NiO [P4_2/mmc] by SCAN+rVV10 -> theoretical energy gap 0.0 eV [measured: NiO (rock-salt, Fm-3m): band gap 4.0 eV (approximate, gap for the d states)]
PbSnBa2O6 [R3] by DD-r2SCANH -> theoretical energy gap 4.2 eV
YFI2 [P6_3/mmc], (11-20) plane strained biaxially by -3% by HSE06+D3 -> theoretical energy gap 3.4 eV
Rb2PdS2 [Immm] by r2SCAN+SOC -> theoretical energy gap 1.3 eV
Ti6SeO5 [P-62m], +1% biaxial strain in the (10-10) plane by GFN1-xTB (tight binding) (remark: doubtful: so small a gap may close between the k-points) -> theoretical energy gap 0.0 eV
Rb4HClBr2 [P2/m], uniaxial strain ∥ [001]: -1% by r²SCAN -> theoretical energy gap 4.0 eV
MgBaSe2O6 [R-3] by GGA-PBEsol -> theoretical energy gap 4.2 eV
CuLi5O4 [C2/m], (100) plane strained biaxially by -1% by sX-LDA -> theoretical energy gap 2.8 eV
B2 CoGa [Pm-3m], +3% biaxial strain in the (111) plane, other dimensions held by GW (G0W0@PBEsol) -> theoretical energy gap 0.0 eV
wolframite-type TaScO4, (010) plane strained biaxially by +0.75% by HSE -> theoretical energy gap 5.7 eV
SnGeSi4 [I-4m2] by r2SCAN0 -> theoretical energy gap 1.6 eV
Bi2SnZn [I-42d], uniaxial strain ∥ [001]: +1.5% by HSE -> theoretical energy gap 0.0 eV